Computed values

Calculations on orthorhombic Mg$_3$NbRh$_4$ (space group Pmmm, No. 47) with r²SCAN yield an imaginary part of the interband dielectric function at 0.5 eV of 44, an imaginary part of the interband dielectric function at 0.75 eV of 45, an imaginary part of the interband dielectric function at 1 eV of 33, an imaginary part of the interband dielectric function at 1.25 eV of 29, an imaginary part of the interband dielectric function at 1.5 eV of 30 and an imaginary part of the interband dielectric function at 2 eV of 24. With r²SCAN, we obtain for orthorhombic Au$_2$PdZn$_8$ (space group Imm2, No. 44) an imaginary part of the interband dielectric function at 3 eV of 11 and an imaginary part of the interband dielectric function at 5 eV of 3.8.